DFT results

Calculations on Cr2O3F [P21] with r2SCAN+U yield a ρ of 4.76 g/cm³, a decomposition energy (negative if stable) of 9 meV/atom and a density of states at the Fermi level of 0.15 per eV per atom.

Calculations on Rb2Co4O7 [C2] with r2SCAN+U yield a ρ of 4.24 g/cm³ and a decomposition energy (negative if stable) of 80 meV/atom.

Calculations on SrLa3Fe4O12 [Pm] with r2SCAN+U yield a ρ of 6.36 g/cm³, a decomposition energy (negative if stable) of 11 meV/atom and a density of states at the Fermi level of 0.12 per eV per atom.

With DFT-r2SCAN, we obtain for TlCu2TaS4 [Ama2] a ρ of 5.65 g/cm³, a decomposition energy (negative if stable) of 0 meV/atom and a cohesive energy E_c of 4.47 eV/atom.

Calculations on MnNi6H3 [R3] with DFT-r2SCAN yield a ρ of 8.26 g/cm³, a cohesive energy E_c of 3.85 eV/atom and a density of states at the Fermi level of 0.812 per eV per atom.

Calculations on Rb2ZnSiTe4 [C2] with DFT-r2SCAN yield a ρ of 4.19 g/cm³, a decomposition energy (negative if stable) of 9 meV/atom and a cohesive energy E_c of 2.84 eV/atom.

Calculations on rutile HfO2 [P42/mnm] with DFT-r2SCAN yield a ρ of 9.27 g/cm³ and a cohesive energy E_c of 7.78 eV/atom. Experimentally, HfO2 (monoclinic, P21/c) has a cohesive energy of 7.81 eV per atom (atomization enthalpy at 298 K, thermochemical cycle). Experimentally, HfO2 (phase not stated) has a density of 10.108 g/cm³ (X-ray diffraction).

Calculations on K7Cu2F11 [Amm2] with DFT-r2SCAN yield a ρ of 3.02 g/cm³, a decomposition energy (negative if stable) of 70 meV/atom and a cohesive energy E_c of 3.77 eV/atom.

With DFT-r2SCAN, we obtain for La2GaGe2 [C2/c] a ρ of 6.67 g/cm³, a decomposition energy (negative if stable) of 79 meV/atom, a cohesive energy E_c of 4.50 eV/atom and a density of states at the Fermi level of 0.54 per eV per atom.

Calculations on MgBeH4 [I41/amd] with DFT-r2SCAN yield a ρ of 1.26 g/cm³, a decomposition energy (negative if stable) of 6 meV/atom and a cohesive energy E_c of 2.65 eV/atom.

With DFT-r2SCAN, we obtain for SrSm3C [Pm-3m] a ρ of 6.16 g/cm³, a decomposition energy (negative if stable) of 261 meV/atom and a density of states at the Fermi level of 1.16 per eV per atom.

Calculations on ZrMn2Pt3Sb3 [C222] with DFT-r2SCAN yield a ρ of 10.19 g/cm³, a cohesive energy E_c of 4.86 eV/atom and a density of states at the Fermi level of 0.141 per eV per atom.

Calculations on V2CoB5 [Cmcm] with DFT-PBE yield a ρ of 5.70 g/cm³, a decomposition energy (negative if stable) of -1 meV/atom, a cohesive energy E_c of 6.55 eV/atom and a density of states at the Fermi level of 0.41 per eV per atom.

With DFT-r2SCAN, we obtain for LaMgSi [I41md] a ρ of 4.13 g/cm³ and a cohesive energy E_c of 3.93 eV/atom.

With DFT-r2SCAN, we obtain for KCaOsO4 [P4/nmm] a ρ of 5.82 g/cm³, a decomposition energy (negative if stable) of 38 meV/atom and a cohesive energy E_c of 5.16 eV/atom.

Calculations on RbAc2CuSe4 [Cmcm] with r2SCAN+rVV10 yield a ρ of 6.10 g/cm³ and a cohesive energy E_c of 4.74 eV/atom.